## amorphous tantalum yttrium oxide (Ta0.5Y0.5O2)
r²SCAN+rVV10 results
remark: a learned potential made the glass
average O Born effective charge Z*: -2.39 e
average Ta Born effective charge Z*: 5.60 e
average Y Born effective charge Z*: 3.99 e

## a-Si-Li-O (cation ratio Si:Li = 79:21)
r²SCAN+rVV10 results
remark: a learned potential made the glass
average Li Born effective charge Z*: 1.05 e
average O Born effective charge Z*: -1.61 e
average Si Born effective charge Z*: 3.16 e

## a-ZTO (Sn:Zn = 61:39)
r²SCAN+rVV10 results
remark: a learned potential made the glass
average O Born effective charge Z*: -2.07 e
average Sn Born effective charge Z*: 4.04 e
average Zn Born effective charge Z*: 2.22 e

## amorphous silicon aluminum oxide (Si0.71Al0.29O1.855)
r²SCAN+rVV10 results
remark: a learned potential made the glass
average Al Born effective charge Z*: 2.68 e
average O Born effective charge Z*: -1.63 e
average Si Born effective charge Z*: 3.18 e

## a-IZO (In:Zn = 91:9)
r²SCAN+rVV10 results
remark: a learned potential made the glass
average In Born effective charge Z*: 3.25 e
average O Born effective charge Z*: -2.17 e
average Zn Born effective charge Z*: 2.14 e

## a-In-Sn-Ga-Zn-O (cation ratio In:Sn:Ga:Zn = 84:6:5:5)
r²SCAN+rVV10 results
remark: a learned potential made the glass
average Ga Born effective charge Z*: 2.89 e
average In Born effective charge Z*: 3.27 e
average O Born effective charge Z*: -2.15 e
average Sn Born effective charge Z*: 4.02 e
average Zn Born effective charge Z*: 2.18 e

## a-ITZO (Sn:Zn:In = 58:23:19)
r²SCAN+rVV10 results
remark: a learned potential made the glass
average In Born effective charge Z*: 3.37 e
average O Born effective charge Z*: -2.07 e
average Sn Born effective charge Z*: 4.01 e
average Zn Born effective charge Z*: 2.23 e

## amorphous Hf75Si9Zr9Ta7 oxide
r²SCAN+rVV10 results
remark: a learned potential made the glass
average Hf Born effective charge Z*: 5.03 e
average O Born effective charge Z*: -2.44 e
average Si Born effective charge Z*: 3.66 e
average Ta Born effective charge Z*: 5.96 e
average Zr Born effective charge Z*: 5.07 e

## amorphous Al85La15 oxide
r²SCAN+rVV10 results
remark: a learned potential made the glass
average Al Born effective charge Z*: 2.73 e
average La Born effective charge Z*: 3.93 e
average O Born effective charge Z*: -1.94 e

## amorphous Ta43Zr43Y14 oxide
r²SCAN+rVV10 results
remark: a learned potential made the glass
average O Born effective charge Z*: -2.48 e
average Ta Born effective charge Z*: 5.91 e
average Y Born effective charge Z*: 4.06 e
average Zr Born effective charge Z*: 5.22 e

## amorphous Al82Zr13Ta5 oxide
r²SCAN+rVV10 results
remark: a learned potential made the glass
average Al Born effective charge Z*: 2.88 e
average O Born effective charge Z*: -1.99 e
average Ta Born effective charge Z*: 5.13 e
average Zr Born effective charge Z*: 4.56 e

## a-Ti-Ta-O (cation ratio Ti:Ta = 79:21)
r²SCAN+rVV10 results
remark: a learned potential made the glass
average O Born effective charge Z*: -2.68 e
average Ta Born effective charge Z*: 6.54 e
average Ti Born effective charge Z*: 5.37 e

## amorphous zirconium lanthanum tantalum oxide (Zr0.67La0.25Ta0.08O1.915)
r²SCAN+rVV10 results
remark: a learned potential made the glass
average La Born effective charge Z*: 4.31 e
average O Born effective charge Z*: -2.60 e
average Ta Born effective charge Z*: 5.88 e
average Zr Born effective charge Z*: 5.10 e

## amorphous Hf51La49 oxide
r²SCAN+rVV10 results
remark: a learned potential made the glass
average Hf Born effective charge Z*: 4.78 e
average La Born effective charge Z*: 4.19 e
average O Born effective charge Z*: -2.56 e

## a-Sn-Mg-Ga-O (cation ratio Sn:Mg:Ga = 76:19:5)
r²SCAN+rVV10 results
remark: a learned potential made the glass
average Ga Born effective charge Z*: 2.95 e
average Mg Born effective charge Z*: 2.19 e
average O Born effective charge Z*: -2.03 e
average Sn Born effective charge Z*: 4.03 e

## amorphous aluminum boron silicon oxide (Al0.53B0.4Si0.07O1.535)
r²SCAN+rVV10 results
remark: a learned potential made the glass
average Al Born effective charge Z*: 2.76 e
average B Born effective charge Z*: 2.20 e
average O Born effective charge Z*: -1.66 e
average Si Born effective charge Z*: 3.19 e

## amorphous bismuth niobium aluminum oxide (Bi0.63Nb0.25Al0.12O1.75)
r²SCAN+rVV10 results
remark: a learned potential made the glass
average Al Born effective charge Z*: 2.98 e
average Bi Born effective charge Z*: 4.12 e
average Nb Born effective charge Z*: 5.73 e
average O Born effective charge Z*: -2.50 e

## amorphous hafnium aluminum tantalum zirconium oxide (Hf0.71Al0.16Ta0.08Zr0.05O1.96)
r²SCAN+rVV10 results
remark: a learned potential made the glass
average Al Born effective charge Z*: 3.05 e
average Hf Born effective charge Z*: 4.97 e
average O Born effective charge Z*: -2.41 e
average Ta Born effective charge Z*: 5.71 e
average Zr Born effective charge Z*: 5.07 e

## a-Si:H (18 at.% H, 2.229 g/cm3)
r²SCAN+rVV10 results
remark: a learned potential made the glass
average H Born effective charge Z*: -0.68 e
average Si Born effective charge Z*: 0.15 e

## amorphous zirconium tantalum titanium oxide (Zr0.54Ta0.27Ti0.19O2.135)
r²SCAN+rVV10 results
remark: a learned potential made the glass
average O Born effective charge Z*: -2.55 e
average Ta Born effective charge Z*: 6.02 e
average Ti Born effective charge Z*: 4.80 e
average Zr Born effective charge Z*: 5.36 e

## a-In-Al-Si-O (cation ratio In:Al:Si = 78:13:9)
r²SCAN+rVV10 results
remark: a learned potential made the glass
average Al Born effective charge Z*: 2.75 e
average In Born effective charge Z*: 3.23 e
average O Born effective charge Z*: -2.06 e
average Si Born effective charge Z*: 3.30 e

## a-ITZO (Sn:In:Zn = 75:16:9)
r²SCAN+rVV10 results
remark: a learned potential made the glass
average In Born effective charge Z*: 3.41 e
average O Born effective charge Z*: -2.09 e
average Sn Born effective charge Z*: 4.09 e
average Zn Born effective charge Z*: 2.24 e

## amorphous indium magnesium tin oxide (In0.7Mg0.2Sn0.1O1.45)
r²SCAN+rVV10 results
remark: a learned potential made the glass
average In Born effective charge Z*: 3.20 e
average Mg Born effective charge Z*: 2.07 e
average O Born effective charge Z*: -2.10 e
average Sn Born effective charge Z*: 3.93 e

## amorphous Zn66W18Mg9Ga7 oxide
r²SCAN+rVV10 results
remark: a learned potential made the glass
average Ga Born effective charge Z*: 2.99 e
average Mg Born effective charge Z*: 2.17 e
average O Born effective charge Z*: -1.95 e
average W Born effective charge Z*: 5.06 e
average Zn Born effective charge Z*: 2.16 e